Computed values

Formula  Space group  System  Theory  Remark  Result
c-silicon  -  substitutional sulfur dopant complexed with oxygen in an interstitial position, total magnetization (μB): 1 for q = +1, 0 for q = 0, metastable minimum for q = 0  hybrid DFT (HSE06)  such values missed their lab check  emission width at 0 K (electron capture at charge +1) 0.06 eV; emission width at 0 K (hole capture at charge 0) 0.07 eV
monoclinic HfO2  P21/c  interstitial Fe, net spin 2 μB at charge 0 and 1 μB at charge -1  hybrid DFT (HSE06)  the host also self-traps holes; such values missed their lab check  emission width at 0 K (hole capture at charge -1) 0.42 eV
cubic C (carbon)  Fd-3m  substitutional gold dopant, spin magnetic moments of 2 and 1 μB in charge states -1 and -2, respectively  hybrid DFT (HSE06)  such values missed their lab check  emission width at 0 K (electron capture at charge -1) 0.14 eV; emission width at 0 K (hole capture at charge -2) 0.16 eV
β-Si3N4  P63/m  Ge on Si's site next to P on Si's site, net spin 0 μB at charge +1 and 1 μB at charge 0  DFT (r2SCAN)  one charge is never the lowest (negative U); such values missed their lab check  emission width at 0 K (hole capture at charge 0) 0.67 eV
4H-silicon carbide  -  aluminum dopant on a silicon site complexed with an aluminum dopant on a silicon site, both defects at cubic (k) sites of the Si sublattice, net magnetic moment 2 μB at q = 0 and 1 μB at q = -1, not the lowest-energy form but a metastable one at q = -1  DFT (r2SCAN)  the spin is unsure; a lower electronic state was found; such values missed their lab check  emission width at 0 K (electron capture at charge 0) 0.25 eV
monoclinic zirconium dioxide  -  platinum dopant on a zirconium site, spin magnetic moments of 0 and 1 μB in charge states 0 and -1, respectively  hybrid DFT (HSE06)  one charge is never the lowest (negative U); the host also self-traps holes; such values missed their lab check  emission width at 0 K (hole capture at charge -1) 0.63 eV
HfZrO4  Pc  Al on Zr's site next to interstitial H, net spin 0 μB at charge 0 and 1 μB at charge -1  HISS  one charge is never the lowest (negative U); the host also self-traps holes; such values missed their lab check  emission width at 0 K (hole capture at charge -1) 0.57 eV
cubic Y2O3  Ia-3  Sb on Y's site, on the Y site with 6 O neighbours at a mean 2.28 Å, net spin 0 μB at charge +2 and 1 μB at charge +1  hybrid DFT (HSE06)  one charge is never the lowest (negative U); such values missed their lab check  emission width at 0 K (electron capture at charge +2) 0.50 eV
rutile titania  -  platinum dopant on a titanium site, spin magnetic moments of 0 and 1 μB in charge states 0 and -1, respectively  DD-r²SCAN  depends on the cell's size; the host also self-traps holes; such values missed their lab check  emission width at 0 K (hole capture at charge -1) 0.50 eV
wurtzite zinc(II) oxide  -  rhenium dopant on a zinc site, spin magnetic moments of 1 and 2 μB in charge states +4 and +3, respectively  DD-r²SCAN  an unsure charge correction; such values missed their lab check  emission width at 0 K (electron capture at charge +4) 0.47 eV
alpha-Al2O3  R-3c  Ga on Al's site next to a vacancy of O, net spin 1 μB at charge -1 and 0 μB at charge -2  HISS  such values missed their lab check  emission width at 0 K (hole capture at charge -2) 0.65 eV
cubic BN (boron nitride)  F-43m  manganese dopant on a boron site, spin magnetic moments of 2 and 1 μB in charge states +2 and +1, respectively  hybrid DFT (HSE06)  such values missed their lab check  emission width at 0 K (electron capture at charge +2) 0.52 eV
beta-Ga2O3  C2/m  N on O's site next to a vacancy of Ga, on the Ga site with 4 O neighbours at a mean 1.84 Å and the O site with 3 Ga neighbours at a mean 1.87 Å, net spin 1 μB at charge -1 and 0 μB at charge -2, in a metastable form at charge -2  DFT (r2SCAN)  one charge is never the lowest (negative U); a lower electronic state was found; the host also self-traps holes; such values missed their lab check  emission width at 0 K (hole capture at charge -2) 0.48 eV
B1 magnesia  -  hafnium dopant on a magnesium site, spin magnetic moments of 1 and 2 μB in charge states +1 and 0, respectively  DD-r²SCAN  such values missed their lab check  emission width at 0 K (hole capture at charge 0) 0.73 eV
zincblende indium(III) phosphide  F-43m  indium self-interstitial, spin magnetic moments of 1 and 0 μB in charge states +2 and +1, respectively  DFT (r2SCAN)  such values missed their lab check  emission width at 0 K (electron capture at charge +2) 0.14 eV; emission width at 0 K (hole capture at charge +1) 0.16 eV
α-gallium(III) nitride  -  cadmium dopant on a gallium site complexed with a zinc dopant on a gallium site, total magnetization (μB): 1 for q = -1, 0 for q = -2, metastable minimum for q = -2  hybrid DFT (HSE06)  the pair isn't bound at some charges; such values missed their lab check  emission width at 0 K (electron capture at charge -1) 0.38 eV; emission width at 0 K (hole capture at charge -2) 0.33 eV
bixbyite indium(III) oxide  -  titanium dopant on an indium site complexed with the indium vacancy, In sites: CN = 6 to O, d_avg = 2.18 Å, and CN = 6 to O, d_avg = 2.19 Å, M = 1 μB (q = +1), 0 μB (q = 0)  HISS  one charge is never the lowest (negative U); the host also self-traps holes; such values missed their lab check  emission width at 0 K (hole capture at charge 0) 0.55 eV
zinc-blende GaP  F-43m  interstitial Ga, net spin 1 μB at charge 0 and 0 μB at charge -1  DD-r²SCAN  one charge is never the lowest (negative U); such values missed their lab check  emission width at 0 K (electron capture at charge 0) 0.16 eV
wurtzite AlN  P63mc  Ir on Al's site, net spin 2 μB at charge -2 and 1 μB at charge -3, in a metastable form at charge -3  DD-r²SCAN  such values missed their lab check  emission width at 0 K (hole capture at charge -3) 0.45 eV